Calculations on PbGeS3 in P2_1/c, no. 14 with r²SCAN+rVV10 yield a formation energy of -0.55 eV/atom.

With r²SCAN+rVV10, we obtain for SrPb5S6 in C2/m an avg. Bader charge (Sr) of 1.52 e, an avg. Bader charge (Pb) of 1.05 e and an avg. Bader charge (S) of -1.13 e.

With r2SCAN, we obtain for CuZnCr4S8 in F-43m, no. 216 a d(log moment)/d(log volume) of 0.54 and a bulk modulus under hydrostatic loading of 95.8 GPa.

Calculations on zinc antimonate in P4_2/mnm, no. 136 with r2SCAN yield an avg. Bader charge (Zn) of 1.44 e, an avg. Bader charge (Sb) of 3.11 e and an avg. Bader charge (O) of -1.28 e.

Calculations on Sr3LaAg4 in P4/mmm, no. 123 with r2SCAN yield a formation energy of -0.24 eV/atom.

Calculations on La2NiSn in Pnma, no. 62 with r2SCAN yield a Re(ε) at 633 nm of 1.7 and an imaginary part of the dielectric constant at a wavelength of 633 nm of 18.

With r2SCAN, we obtain for K2ZnSiO4 in Pca2_1, no. 29 a NN Si–O separation of 1.63 Å, a NN Zn–O separation of 1.94 Å and a NN K–O separation of 2.61 Å.

With r2SCAN, we obtain for Cs2BaZn3F12 in R-3m a zinc site moment of 0.22 Bohr magnetons.

Calculations on MgFeCrO4 in P4_122, no. 91 with r²SCAN+U yield an electron effective mass in the ab plane of 12 m_e and an electron effective mass me* along the c direction of 16 m_e.

With r2SCAN, we obtain for MnIr3 in Pmmn, no. 59 a B0 of 279 GPa.

With r2SCAN, we obtain for TiTaV4 in F-43m, no. 216 a R(450 nm) of 60 %, a R(550 nm) of 67 %, a R(633 nm) of 64 % and a R(650 nm) of 63 %.

With r²SCAN+rVV10 shifted to the HSE06 gap, we obtain for BaTh2S5 in P2_1/c, no. 14 a RI at 589 nm (vibration direction 14° from a) of 2.73, a real part of the refractive index for E ∥ b at 589 nm of 2.74 and an index of refraction at 589 nm for light polarized 14° from the c-axis of 2.76.

With r²SCAN+rVV10, we obtain for Cs2AgAlSb2 in Ibam, no. 72 a Vzz at the Al nucleus of -0.57 ×10²¹ V/m², an Al quadrupolar asymmetry parameter ηQ of 0.47, a modulus of the aluminum nuclear quadrupole coupling e²Qq/h of 2.01 MHz, a maximum aluminum nuclear quadrupole resonance (NQR) frequency of 0.580 MHz, a Vzz at the Sb nucleus of -4.09 ×10²¹ V/m² and a Sb quadrupolar asymmetry parameter ηQ of 0.94.

Calculations on BaZr(AsO4)2 in C2/m with r²SCAN shifted to the HSE06 gap yield a n(0) of 1.73, an ion-clamped dielectric constant of 3.00, a refractive index n (λ = 589 nm) of 1.75, a double refraction at long wavelengths of 0.045, a double refraction for 589 nm light of 0.047 and an Abbe no. of 48.

With r2SCAN, we obtain for Pd8Ge in I4/mmm a R(450 nm) of 61 %, a R(550 nm) of 66 %, a R(633 nm) of 68 % and a R(650 nm) of 68 %.

With r2SCAN, we obtain for ordered Ba0.25Ca0.75Al2 in R3m, no. 160 (remark: metallic, and in good metals electrons carry most of the heat) a B/G of 1.44, a speed of longitudinal sound waves of 5.98 km s⁻¹, a transverse elastic wave velocity vt of 3.59 km s⁻¹, an average sound speed v_avg of 3.97 km s⁻¹, a Debye temp. of 420 K and an amorphous limit of the lattice thermal conductivity of 0.92 W m⁻¹ K⁻¹.